crystal	space group	case	theory	remark	result
ordered Si0.5Ge0.25Sn0.25	No. 164	As_Ge, 1 out of 8	PET-OMat-S (machine-learned potential)	-	ΔE_sub 0.3 eV
N4 Ta2 Ti1 Zr1	No. 25	Hf_Zr, biaxially strained by -1% in the ordered crystal's own (001) plane, 1 out of 4	GGA-PBEsol	-	a 2.962 Å; lattice constant b 5.356 Å; c lattice constant 5.227 Å; mean dopant–neighbour distance over the 6 closest atoms 2.207 Å; change in average atomic volume -0.164 %
Ge4 Ni1 Pd3	No. 6	-	GGA-PBEsol	-	V/N 15 Å³ per atom
Zr2GaC	R3m	(11-20) surface, 4.9 Å film	GGA-PBEsol	-	electronic density of states near the Fermi level (within about 0.2 eV) 0.769 states/eV per atom
Cd1 Hg1 Mg2 Se4	No. 156	-	MACE-MPA-0 (machine-learned potential)	-	K_0 41 GPa
CrRh8	-	(100) film, about 8 Å thick ({110} on the underlying cubic axes), with Co for the outermost Rh	GGA-PBEsol	doubtful	mean nearest-neighbour distance 2.449 Å; geometric thickness (center to center of the outermost atoms) 6.243 Å; first-neighbor distance from a substitutional site to the film's host atoms 2.398 Å
Al2 Sc3 Zn4	No. 12	-	OFR2	-	electronic density of states near the Fermi level (within about 0.2 eV) 0.649 states/eV per atom
Mo1 O5 V1	No. 85	Ta_Mo, 1 out of 4	OFR2	-	electronic density of states near the Fermi level (within about 0.4 eV) 0.151 states/eV per atom; electron spin polarization in an energy window around E_F 61.47 %; net spin magnetic moment per cell 2.962 Bohr magnetons; maximum local spin moment 0.638 Bohr magnetons